cubic BN, Na_B, charge state +1, 3 unpaired electrons, free-carrier scattering neglected; PBEsol (partly with r2SCAN force constants) + T-matrix and Boltzmann transport (remark: the same calculation in r2SCAN missed its lab check on dopants that give free carriers; the defect's scattering is probably a little low; leaves out scattering by the defect's spin or reorientation; from a small supercell, whose images affect the defect strongly); threshold defect concentration (lowering the lattice thermal conductivity at 300 K by 10%): 2.8e+18 cm⁻³; threshold defect concentration (lowering the lattice thermal conductivity at 300 K by 50%): 5.3e+19 cm⁻³
Lu adatom on the Si-terminated (110) surface of CrB-type LuSi, without reconstruction, thermodynamically most stable termination; PBEsol (remark: not checked against measurements; uses lower magnetic states in which it wasn't relaxed); effective formation energy (against the bulk, stoichiometric crystal at 300 °C): 0.28 eV
adsorbed CH4 on a fluorinated α-Al2O3 (0001) surface carrying 15.3 bridging F atoms per nm², adsorbed without dissociation, 0.73/nm²; r2SCAN+rVV10; shortest nonbonded distance from adsorbate C to surface F: 3.17 Å; largest change in C-H bond length on adsorption: 0.001 Å
an adatom of W on the Se face on free-standing monolayer WSSe (Janus 2H); dielectric-dependent range-separated hybrid r2SCAN (remark: the same atoms are lower as another defect; such values missed their lab check); transition level above valence band (+1/0): 0.80 eV; transition level below conduction band (+1/0): 1.97 eV; transition level relative to the vacuum level (+1/0): -5.32 eV; transition level above valence band (0/-1): 2.66 eV; transition level below conduction band (0/-1): 0.10 eV; transition level relative to the vacuum level (0/-1): -3.45 eV